r²SCAN run on CuCoFe2N (P4/mmm, no. 123) finished: interband ε2 (0.5 eV) = 35, interband ε2 (0.75 eV) = 28, interband ε2 (1 eV) = 26, interband ε2 (1.25 eV) = 23, interband ε2 (1.5 eV) = 16, interband ε2 (2 eV) = 16
r²SCAN run on BiNi2Te (P-6m2, no. 187) finished: interband ε2 (0.5 eV) = 107, interband ε2 (0.75 eV) = 90, interband ε2 (1 eV) = 43, interband ε2 (1.25 eV) = 26, interband ε2 (1.5 eV) = 23, interband ε2 (2 eV) = 14
r²SCAN run on Nb3Ag2AsS6 (Amm2, no. 38) finished: interband ε2 (3 eV) = 14, interband ε2 (5 eV) = 12
r²SCAN run on YIrGa3 (Pm-3m) finished: interband ε2 (0.5 eV) = 58, interband ε2 (0.75 eV) = 37, interband ε2 (1 eV) = 29, interband ε2 (1.25 eV) = 23, interband ε2 (1.5 eV) = 18, interband ε2 (2 eV) = 19
r²SCAN run on Al10Pd2Ca (Cmcm, no. 63) finished: interband ε2 (3 eV) = 16, interband ε2 (5 eV) = 5.1
r²SCAN run on Zn3CuSc (P21/m, no. 11) finished: interband ε2 (0.5 eV) = 100, interband ε2 (0.75 eV) = 61, interband ε2 (1 eV) = 46, interband ε2 (1.25 eV) = 31, interband ε2 (1.5 eV) = 23, interband ε2 (2 eV) = 18
r²SCAN+rVV10 run on Bi2AuBa (Cmcm, no. 63) finished: interband ε2 (3 eV) = 13, interband ε2 (5 eV) = 7.2
r²SCAN run on Pm2Pr3CeN6 (C2/m, no. 12) finished: interband ε2 (0.5 eV) = 4.1, interband ε2 (0.75 eV) = 5.3, interband ε2 (1 eV) = 11, interband ε2 (1.25 eV) = 5.5, interband ε2 (1.5 eV) = 1.8, interband ε2 (2 eV) = 4.5
r²SCAN run on CoZrP (P21/m, no. 11) finished: interband ε2 (0.5 eV) = 32, interband ε2 (0.75 eV) = 26, interband ε2 (1 eV) = 25, interband ε2 (1.25 eV) = 28, interband ε2 (1.5 eV) = 30, interband ε2 (2 eV) = 24
r²SCAN run on AgIrMg4La2 (Amm2, no. 38) finished: interband ε2 (3 eV) = 11, interband ε2 (5 eV) = 5.0
r²SCAN run on In3Zn2Sr2 (Cmcm, no. 63) finished: interband ε2 (0.5 eV) = 76, interband ε2 (0.75 eV) = 38, interband ε2 (1 eV) = 23, interband ε2 (1.25 eV) = 24, interband ε2 (1.5 eV) = 21, interband ε2 (2 eV) = 22
r²SCAN run on Rh4CaAs3 (P4/mmm, no. 123) finished: interband ε2 (3 eV) = 11, interband ε2 (5 eV) = 7.2